First-principles data

r²SCAN+U predicts that orthorhombic KFeF4 (space group Cmcm) has an average spin moment m_s per Fe site including the moments it induces of 5 μB.

DFT-r2SCAN gives monoclinic Zr6Ga3C2N (space group C2/m) an optical reflectivity R at 450 nm of 50 %, an optical reflectivity R at 550 nm of 52 %, an optical reflectivity R at 633 nm of 53 % and an optical reflectivity R at 650 nm of 54 %.

r²SCAN+rVV10 shifted to the HSE06 gap gives monoclinic K3SmTm2S6 (space group C2/m) (remark: 4f levels left out) a direct optical absorption onset E_onset at 1 μm⁻¹ of 3.91 eV, a calculated E_onset − E_g of 0.69 eV, a direct optical absorption onset E_onset at 10 μm⁻¹ of 4.02 eV, an α_dir(589 nm) of 0.00 per μm and an ideal solar cell efficiency η (thickness L = 0.5 μm, direct absorption) of 0.1 %.

DFT-r2SCAN predicts that monoclinic BaCuGaF6 (space group C2) has a conduction-band effective mass 15° off the bc-plane normal of 0.57 m₀, an electron m* (∥ b) of 0.70 m₀ and an electron effective mass along a direction 15° from [001] of 0.75 m₀.

DFT-r2SCAN predicts that rhombohedral Sc4Ag2ZnIn (space group R-3m) has a n(Sc 3d) per atom summed over filled states of 1.9, a centroid of the occupied Sc 3d PDOS (E_F = 0) of -1.64 eV, a n(Ag 4d) per atom summed over filled states of 9.7, a centroid of the occupied Ag 4d PDOS (E_F = 0) of -5.27 eV, a n(Zn 3d) per atom summed over filled states of 9.9 and a centroid of the occupied Zn 3d PDOS (E_F = 0) of -7.16 eV.

DFT-r2SCAN predicts that trigonal SrMgZn2Ge2 (space group P-3m1) has a magnitude of the Mg quadrupole coupling constant of 0.408 MHz, a max. NQR freq. (Mg) of 0.122 MHz, a zz component of the Zn electric-field-gradient tensor in its principal axis system of 8.93 ×10²¹ V/m², an EFG asymmetry parameter η at the Zn site of 0.00, a magnitude of the Zn quadrupole coupling constant of 26.3 MHz and a max. NQR freq. (Zn) of 7.90 MHz.

r²SCAN+rVV10 gives triclinic C10H12N2NiO6S2 (space group P-1) an incompressibility of 29 GPa.

DFT-r2SCAN predicts that orthorhombic Mg2Ag4Sn (space group Immm) has a color coordinate L* of 86, a CIELAB a* of 0.00, a CIE 1976 b* coordinate of 0.00 and a CIELAB chroma C* of 0.00.

r²SCAN+rVV10 gives rhombohedral TaNb2VSe8 (space group R3m) an electronic density of states N(E_F) with SO coupling of 0.36 per eV per atom.

DFT-r2SCAN predicts that triclinic Ho2Si2O7 (space group P-1) has an incompressibility of 141 GPa.

DFT-r2SCAN gives tetragonal CaMgAu2Ga (space group I-4m2) an optical reflectivity R at 450 nm of 54 %, an optical reflectivity R at 550 nm of 78 %, an optical reflectivity R at 633 nm of 82 % and an optical reflectivity R at 650 nm of 81 %.

r²SCAN+rVV10 gives C4H6N8O4 (space group Fdd2) a density-of-states mass of conduction electrons of 9.4 m₀, a conduction-band effective DOS at 300 K of 7.2e+20 cm^-3, an energy of the next conduction band above the lowest one of 0.00 eV, an effective mass of a hole (m*_h) of 4.7 m₀, a m*_DOS,h of 9.6 m₀ and an effective valence band density of states (300 K) of 7.5e+20 cm^-3.

DFT-r2SCAN predicts that triclinic AgPdF6 (space group P-1) has a stiffness coefficient c11 of 52.9 GPa, a stiffness coefficient c12 of 17.7 GPa, a stiffness coefficient c13 of 31.0 GPa, a stiffness coefficient c22 of 56.6 GPa, a stiffness coefficient c23 of 35.1 GPa and a stiffness coefficient c33 of 73.7 GPa.

r²SCAN+U predicts that cubic CaCo3Rh4O12 (space group Im-3) has a net spin moment of 0.0 μ_B/atom.

r²SCAN+rVV10 gives triclinic PdTcO5 (space group P1) an in-plane m_e* of 1.2 m₀, a density-of-states mass of conduction electrons of 6.1 m₀, a conduction-band effective DOS at 300 K of 3.8e+20 cm^-3, a gap to the next-higher conduction band in the same spin channel of 0.91 eV, an energy offset to the CBM of the other spin channel of 0.03 eV and an effective mass of a hole (m*_h) of 2.9 m₀.

DFT-r2SCAN predicts that tetragonal NiPd3Al4 (space group P4/mmm) has a real part of the relative permittivity at 633 nm of -4.6 and an ε_2 at 633 nm of 3.7.